## m-hafnium oxide, H_{i}–N_{i} pair, charge -1, spin 1/2, about C1 symmetry, nucleus: Hf with 7 O at 2.05 to 2.36 Å and 1 N at 2.32 Å, 2.32 Å from the atom with the most spin
r2SCAN on HSE06 geometries results
remark: this charge is never the stable one; the isotropic part lacks core polarization
¹⁷⁷Hf isotropic hyperfine parameter a_iso: 34.8 MHz
¹⁷⁷Hf dipolar HFC A_dip (A∥ = A_iso + 2A_dip): 4.53 MHz